Computed values

| formula | space group | method | interband ε2 (3 eV) | interband ε2 (5 eV) |
|---|---|---|---|---|
| Y₂Rh₃PtIn₂ | No. 156 | r²SCAN | 11 | 6.9 |
| TaNb₂Mn | No. 123 | r²SCAN | 18 | 15 |